Simulation summary

* amorphous InGaZnO4 of low density (5.53 g/cm³), In atom (bonded to 5 O; 2.52 Å from the defect) at interstitial H (charge -1; as a hydroxyl; nearest metals In at 2.5 Å, In at 2.7 Å, Ga at 2.9 Å, In at 3.0 Å and Ga at 3.0 Å): r²SCAN (remark: not checked against measurements; a learned potential made the glass; it may ionize in a larger cell; metals trap two of the electrons, and in HSE06 such forms are almost never as stable as charge +1; without the cell's charged background, about 0.2 eV higher per unit of positive charge; with the core hole its sign may differ) initial-state chemical shift of the In 1s binding energy from its mean in the defect-free film -0.07 eV, initial-state In 1s core-level binding energy shift relative to the same atom in the defect-free structure 0.20 eV